First-principles data

Compound & Space group & Method & Remark & Energy of mixing from Li3Sb and Li3As in the Fm-3m structure [meV/atom] \\
\hline
ordered Li3Sb0.5As0.5 & P4/mmm, no. 123 & RPA@r²SCAN & doubtful: it includes the strain energy of another functional's geometry & 11.04 \\